HfCuYS$_{4}$ [#74]
functional: r²SCAN
electron effective mass along the a axis: 0.26 m_0
b-axis electron effective mass: 0.27 m_0
electron effective mass along c: 0.28 m_0

MgY$_{2}$BaO$_{5}$ [#71]
functional: r²SCAN
electron effective mass along c: 0.54 m_0
electron effective mass along the a axis: 0.96 m_0
b-axis electron effective mass: 0.98 m_0